Task: estimate the LAK on r2SCAN geometries result for an O atom (neighbours Zn at 1.92 Å (which has 4 O), In at 2.06 Å (6 O), In at 2.16 Å (6 O); 2.36 Å from the defect) at interstitial H (charge 0; as H on metal; nearest metals Zn at 1.7 Å, Ga at 2.1 Å, Ga at 2.6 Å, In at 2.9 Å and In at 3.3 Å) in InGaZnO$_4$ (amorphous, quench rate = 3 K/ps) (remark: a learned potential made the glass; the structure isn't a minimum in HSE06; this form is never the stable one in HSE06).
Answer: s contribution to the local spin moment in the PAW sphere 0.006 electrons and l = 1 projected spin population in the atom's PAW augmentation sphere 0.143 electrons

Task: estimate the B3LYP-D4/C-PCM result for the intermediate in the aqueous oxidation of the Si-Si bond of SiH(OH)2-SiH3 (a cluster model of silicon) by HO2⁻ (3 further explicit waters, etchant at 1 mol/L, multistep oxidation; at this point: adduct).
Answer: length of the Si–Si bond to the leaving group 2.379 Å

Task: estimate the transition-state theory on rev-vdW-DF2//r2SCAN+rVV10 result for the reaction BuSH → SH* + C4H9* (BuSH = butanethiol) on bare TiN(100) (1.16 nm² cell, gas at 10 Pa) (remark: this method missed its lab check on sticking probabilities; with estimated vibrations).
Answer: log10 of the forward rate constant from the adsorbed state (s⁻¹) at 250 °C 3.9

Q: What does DD-r2SCAN give for the B-B pair ($\mathrm{B_{Si}}$–$\mathrm{B_{Si}}$) in alpha-quartz SiO$_2$ (space group P3$_2$21) (minimum-energy configuration at every charge state) (remark: not checked against measurements)?
A: The relaxation volume of the defect with charge -1, electron chemical potential at the VBM is -26.2 Å^3 and the relaxation volume for q = -1, E$_F$ at the CBM is -46.9 Å^3.

Q: What does HSE06 on r2SCAN geometries give for a Zn atom (neighbours O at 1.91, 1.96 and 2.02 Å; H at 1.65 Å; nearest metal Zn at 3.01 Å; 1.65 Å from the defect) at an O vacancy holding two H (charge 0; as two H on metals; the missing O was bonded to 4 Zn; nearest metals Zn at 1.9 Å, Zn at 2.0 Å, Zn at 2.1 Å, Zn at 2.1 Å and Zn at 3.7 Å) in amorphous InGaZnO_x (In/Ga/Zn molar ratio 1/1/4) (remark: such values missed their lab check; a learned potential made the glass; includes a lasting rearrangement of the glass)?
A: The ⁶⁷Zn quadrupolar coupling constant C_Q is -14.1 MHz and the quadrupolar asymmetry is 0.33.

Q: What does r2SCAN + Landauer transport give for the fcc Rh Σ9 (221)[1-10] symmetrical tilt grain boundary containing Cu (substituted for Rh, areal solute concentration 2.31 atoms/nm²) (remark: this method missed its lab check on pure metals' clean boundaries; may not be converged)?
A: The Δγ$_{GB}$ (specific resistance change from the clean GB) is 0.087 fΩ m², the specific resistance is 0.491 fΩ m², the mean electron reflection probability is 52.5 % and the Landauer conductance per unit area is 1.070 ×10¹⁵ S/m².

Task: estimate the DD-PBE0 on HSE06 geometries result for a C atom occupying an O lattice site ($\mathrm{C_{O}}$) in monoclinic HfO$_2$ (space group P2$_1$/c) (charge +3, spin 1/2, on the O site with 3 Hf at a mean 2.08 Å, about C1 symmetry, nucleus: C with 2 O at 1.38 to 1.40 Å and 3 Hf at 2.31 to 2.63 Å, part of the defect and with the most spin).
Answer: ¹³C isotropic hyperfine parameter a$_{iso}$ 90.8 MHz, dipolar ¹³C hyperfine coupling constant T (A∥ = a$_{iso}$ + 2T) 59.4 MHz and atomic spin population (Voronoi partitioning) 0.542 electrons

Task: estimate the ωB97X-D3(BJ) result for gaseous B(CH2Ph)Cl2⁺ (doublet, cation of: (benzyl)dichloroborane).
Answer: Hirshfeld atomic charge of B 0.19 e, Hirshfeld charge on the benzyl ligand 0.81 e, lowest Cl Hirshfeld atomic charge -0.02 e, max. Hirshfeld charge on one Cl atom 0.01 e, spin population (Hirshfeld) of the boron atom 0.04 and Hirshfeld spin population on the benzyl ligand 0.94